Calculated properties

- MoWS2Se2 (space group Pm, no. 6), 2D sheet, layer count 1: HSE06@PBE (remark: doubtful) electron affinity χ 3.10 eV
- scandium aluminum nitride (ScAlN2) (space group P-6m2, no. 187): PBE (remark: doubtful: it includes the strain energy of another functional's geometry) formation enthalpy -1.38 eV/atom